According to SevenNet-0 (machine-learned potential), CuScSi in P6₃/mmc has a V/N of 16 A^3/atom.